First-principles data

r²SCAN predicts that Bi$_{16}$HgZr$_{15}$O$_{56}$ (P1) has a formation energy of -2.5 eV/atom.

r2SCAN+rVV10 predicts that RbMoO3 (Pm-3m) has a formation energy of -2.2 eV/atom.

In the lab, CaF2 (fluorite, Fm-3m) shows a formation enthalpy of -1219.6 kJ/mol (298.15 K). r²SCAN predicts that calcium difluoride (P4$_{2}$/mnm) has a formation energy of -4.2 eV/atom.

r2SCAN+rVV10 predicts that Cs$_{2}$K$_{2}$PdTe$_{2}$Cl$_{2}$ (Pbam) has a formation energy of -1.5 eV/atom.

r2SCANh gives Zn$_{16}$PbGe$_{7}$Si$_{8}$As$_{32}$ (P$\bar{4}$) (spin-unpolarized) a formation energy of -0.3 eV/atom.

r2SCAN+U gives Ni19FeO20 (C2/m) a formation energy of -1.2 eV/atom.

r2SCAN+rVV10 gives K$_{2}$ZnTe$_{2}$ (Ibam) a formation energy of -1.0 eV/atom.

r²SCAN gives NbMo3Co4Si4 (C2) a formation energy of -0.5 eV/atom.

r²SCAN gives Cs4Li4Cu2Ga2Se5S3 (C2) a formation energy of -1.2 eV/atom.

r²SCAN predicts that ScTiGa$_{4}$ (I$\bar{4}$m2) has a formation energy of -0.5 eV/atom.

r2SCAN+rVV10 gives WSi2N4 (R3m) a formation energy of -1.2 eV/atom.

GGA-PBEsol gives Sr$_{4}$MnO$_{6}$ (R$\bar{3}$c) a formation energy of -2.6 eV/atom.

r²SCAN predicts that Ni$_{2}$Ir$_{11}$HgSn$_{12}$Bi$_{2}$ (R$\bar{3}$m) has a formation energy of -0.2 eV/atom.

r²SCAN gives LiSr$_{2}$Mg$_{2}$GaN$_{4}$ (C2/m) a formation energy of -0.8 eV/atom.

HSE06+D3 predicts that ScAlAs$_{2}$ (I$\bar{4}$2d) has a formation energy of -0.7 eV/atom.

r²SCAN gives YPt8 (I4/mmm) a formation energy of -0.4 eV/atom.

r2SCAN+rVV10 predicts that Pb$_{2}$Sc$_{7}$N$_{6}$ (P6$_{3}$/mmc) (spin-unpolarized) has a formation energy of -1.8 eV/atom.

r2SCAN+U predicts that NiGe(OH)6 (P21) has a formation energy of -1.3 eV/atom.

r²SCAN predicts that AlSi10C12P (P3) has a formation energy of -0.3 eV/atom.

r²SCAN predicts that Li$_{4}$WO$_{5}$ (P$\bar{1}$) has a formation energy of -2.4 eV/atom.

r²SCAN predicts that MgScReN4 (Pnma) has a formation energy of -1.0 eV/atom.

HSE06+D3 gives As15Te2S16Br15 (P1) a formation energy of -0.3 eV/atom.

Measurements on ZrO2 (α, monoclinic, P21/c) find a formation enthalpy of -263.04 kcal/mol (single crystal, 298.15 K). HSE06 predicts that rutile-type zirconium oxide has a formation energy of -3.5 eV/atom.

r²SCAN predicts that Zr$_{8}$O$_{3}$N$_{6}$ (R$\bar{3}$m) has a formation energy of -2.3 eV/atom.